First-principles data

formula	symmetry	theory	remark	result
Mg3In4Ga	C2/m	DFT-r2SCAN	-	real part of the dielectric constant at a wavelength of 633 nm -30; imaginary part of the dielectric function at 633 nm 22
UNTe	P4/nmm	DFT-r2SCAN	-	absorption cross section per particle volume (C_abs/V) for a small sphere immersed in water, 400 to 700 nm 15 μm²/μm³; absorption cross section per particle volume (C_abs/V) for a small sphere immersed in water, 700 to 1350 nm 4.2 μm²/μm³
P6 Sr3 Tm2 U1	C2/m, #12	r2SCAN+rVV10	4f levels left out	E above hull 33 meV/atom; crystallographic density D_x 5.73 g/cm^3; heat of formation with spin-orbit effects included -1.460 eV per atom
La2 Rh1 Zn16	R3m, #160	DFT-r2SCAN	-	calculated E_g 0.00 eV